Within DFT-PBEsol, PtCoSe₄ in P2/m, No. 10 is found to have a density of states within about 0.2 eV of the Fermi level of 0.345 states/eV per atom.